A (11-20) slab of PdAu3In3Sn3 intermetallic (P3m1, No. 156) (4.4 Å film) was studied in DFT-PBEsol, where its workfunction equals 4.27 eV.
Within AM05, the (010) surface of PdCrO4 (Cmmm) (9.5 Å film) is found to have a workfunction of 6.14 eV.
A (101) slab of delta′-dititanium nitride (14.9 Å film) was studied in SG4, where its workfunction equals 2.70 eV.
A (11-20) slab of C2 In1 P1 Ti4 (P-6m2, No. 187) (4.7 Å film) was studied in r2SCAN+SOC, where its workfunction equals 3.96 eV.
The (001) surface of VPd (P4/nmm) (17.8 Å film) was studied in optB86b-vdW, where its workfunction equals 5.09 eV.
Experiment gives CrB (Cmcm) a work function of 3.03 eV (298 K). Within OFR2, a (100) slab of CrB (chromium monoboride) (Cmcm, No. 63) (8.7 Å film) is found to have a workfunction of 4.50 eV.
A sheet of Ni5GaSe2 (I4/mmm) (2 layers) was studied in DFT-r2SCAN, where its workfunction equals 4.89 eV.
Within optB88-vdW, a (010) slab of ruthenium indium oxide (RuInO4) (P2/c, No. 13) (11.4 Å film) (remark: not the ground state; doubtful) is found to have a workfunction of 5.46 eV.